Simulation summary

Compound, Case, Method, Remark, "Infrared intensity (per cell, summed over both in-plane directions) [km/mol]"
"SiO2(101) (α-cristobalite, 4.9 single silanols/nm²)", "band of the rock of CH3 bonded to N (mixed with the antisymmetric deformation of CH3 bonded to N; the highest in wavenumber of 5 such; one mode per cell) at the reacting site after the step O-H* + SiMe2(NMe2)2 → O-SiMe(NMe2)2* + CH4, in-plane cell area of 1.6 nm²", DFT-PBEsol, "not checked against measurements; the product may have lower forms; rough, from few k-points", 82
Si(001)-(2×1):H surface (termination intact outside the sites involved), "band of the antisymmetric B-Cl stretch of Cl bonded to B (one mode per cell) at the reacting site after the step BCl3(g) → BCl2* + Cl* (at the two atoms of one dimer (bare Si and bare Si)), in-plane cell area of 2.4 nm²", DFT-PBEsol, "not checked against measurements; the product may have lower forms; rough, from few k-points", 190